First-principles data

formula	system	functional	remark	result
reaction CF<sub>3</sub>CHFCF<sub>3</sub>(g) + e⁻ → CF<sub>3</sub>CHFCF<sub>2</sub>⁺(g) + F(g) + 2e⁻	parent molecule: 1,1,1,2,3,3,3-heptafluoropropane	r2SCAN-D4//ωB97X-D3(BJ)	-	thermochemical onset at 0 K 13.85 eV
rutile SnO<sub>2</sub>	carbon substituting for oxygen (C<sub>O</sub>), charge +2, atom: Sn with 3 O at 2.02 to 2.32 Å and 1 C at 2.10 Å, 1.2 Å from the defect	DFT (r2SCAN)	the vacancy's electrons may be shared out unevenly	Sn Bader charge q (ground state) 1.40 e; Bader charge difference Δq of Sn (defective minus pristine crystal) -1.18 e
monoclinic (P21/c) HfO2	clamped to the polar phase's (111) plane at -1% biaxial strain, in its own lowest orientation	HSE06 on r2SCAN+rVV10 geometries	not checked against measurements; the monoclinic phase is strongly distorted	highest occupied state relative to that of the polar Pca2_1 film (anion alignment) -0.13 eV; lowest unoccupied level relative to that of the polar Pca21 film, aligned at the anions 0.03 eV
gaseous MoCpF2⁻	triplet, anion of: (cyclopentadienyl)difluoromolybdenum	ωB97X-D3(BJ)	-	shortest distance from the central molybdenum atom to a ligand carbon atom 2.220 angstrom; maximum centre-to-ligand Mo–C distance 2.315 angstrom; shortest distance from the central molybdenum atom to a ligand fluorine atom 1.977 angstrom; maximum centre-to-ligand Mo–F distance 2.000 angstrom; Cp-Mo-F angle (min.) 135 degrees; widest Cp-Mo-F bond angle 137 degrees
bare Ru(0001)	Si atom (in SiH; bonded to H, and to 3 Ru of the surface) of the adsorbed product of the step SiH3(NiPr2) → SiH3* + NiPr2*, coverage 0.99 per nm²	r2SCAN ΔSCF on r2SCAN+rVV10 geometries	not checked against measurements; the product may have lower forms	Si 2p3/2 core-level shift with respect to gaseous SiH<sub>3</sub>(NiPr<sub>2</sub>) (its Si bound to 3 H and N) after addition of the adsorbate-free surface work function -1.57 eV; initial-state part of the Si 2p3/2 shift (relative to Si bonded to 3 H and N in gaseous SiH3(NiPr2), after adding the adsorbate-free surface's work function) 1.72 eV; final-state (screening) part of the Si 2p3/2 shift (relative to Si bonded to 3 H and N in gaseous SiH3(NiPr2), after adding the adsorbate-free surface's work function) -3.29 eV
amorphous InZnO_x (In/Zn = 1/3)	Zn atom (neighbours O at 1.93, 1.95, 2.03 and 2.05 Å; nearest metal Zn at 2.55 Å; 1.83 Å from the defect) at an O vacancy (charge +2; the missing O was bonded to 2 In and 2 Zn; nearest metals Zn at 1.8 Å, Zn at 2.4 Å, In at 2.6 Å, Zn at 2.6 Å and In at 2.7 Å)	LAK ΔSCF on r2SCAN geometries	not checked against measurements; a learned potential made the glass; without the cell's charged background, about 0.2 eV higher per unit of positive charge	Zn 2p core-level binding energy shift relative to the Zn average in the defect-free film 0.37 eV
low-cristobalite SiO<sub>2</sub> (101) facet terminated by single silanols at 4.9/nm²	intact adsorbed BuPO3H2, coverage 0.61 per nm²	r2SCAN on r2SCAN+rVV10 geometries	-	adsorbate-induced vacuum level shift relative to the adsorbate-free surface -0.32 eV
amorphous Al<sub>2</sub>O<sub>3</sub> with 7.2 OH/nm²	reaction Mo(CO)6 → Mo(CO)5* + CO at a full inhibitor layer of iodoethane (bound by EtI + H* → C2H5* + HI; 4.5 per nm²), less one molecule per cell,, 1.11 nm² cell, gas at 10 Pa	transition-state theory on optB88-vdW//r2SCAN+rVV10	not checked against measurements; an unconfirmed saddle; one patch of a glass that a learned potential made; the separated products may be too high; the slab has a lower form; with estimated vibrations	log₁₀ of the net reaction rate per surface site (s⁻¹) at 150 °C, side reactions ignored -8.2; log₁₀ of the net reaction rate per surface site (s⁻¹) at 250 °C, side reactions ignored -6.7; log₁₀ of the net reaction rate per surface site (s⁻¹) at 350 °C, side reactions ignored -5.7
Ta<sub>2</sub>O<sub>5</sub> in the amorphous state	reaction Ta-O + HF → Ta-F + H-O of one molecule with one Ta-O bond, at one 2.06 Å bond picked for a low transition state, with the attacked Ta bonded to 5 O, and the leaving O to 2 Ta at an angle of 139° to the bond	rev-vdW-DF2 on r2SCAN+rVV10 geometries	barely checked against measurements; a learned potential made the glass; other bonds change too; probably about 0.2 eV too low, to judge by coupled cluster on molecules; the search is unsure in glasses with a metal; includes the molecule's move from another atom, where it may react more easily; next to no barrier is left with zero-point energy; the attacked bond doesn't fully break	transition-state energy above the molecule's lowest state beside the bond 0.04 eV
the gas-phase dissociative electron attachment e⁻ + SnH2(py) → SnH(py) + H⁻	py: pyridine	B2GP-PLYP-D3(BJ)//ωB97X-D3(BJ)	not checked against measurements	thermochemical onset at 0 K 2.12 eV
gas-phase dissociation i-C3F7CN → CF3CF(CF2)CN + F	parent molecule: heptafluoroisobutyronitrile	B2GP-PLYP-D3(BJ)//ωB97X-D3(BJ)	not checked against measurements	bond strength (BDE, 0 K) 5.17 eV
hydroxylated MgO(111), with 13.1 bridging OH per nm²	surface O atom (bonded to H and 3 Mg, and to Mg of the adsorbate; donating an H bond to O; 0.3 Å above the adsorbate-free surface's top heavy atom) beside the adsorbed product of the step O-H* + O-Mg(C5H5)* → (O)2Mg* + CpH (earlier: MgCp2 binds at O-H and loses Cp as CpH), coverage 1.09 per nm²	PBEsol ΔSCF on r2SCAN+rVV10 geometries	its lab check passed, but had no case like this; the product may have lower forms	O 1s core-level binding energy (CLBE, from the surface's pre-adsorption vacuum level, aligned to one measured peak) 534.84 eV; O 1s binding energy shift relative to the substrate peak 2.48 eV